rev-vdW-DF2 predicts that BH adsorbed on Ru(10-15) has a net Bader charge on the adsorbate of -0.19 e, a work function change on adsorption (one adsorbate per 1.35 nm²) of 0.04 eV and a highest harmonic wavenumber of the adsorbate of 1749 cm-1.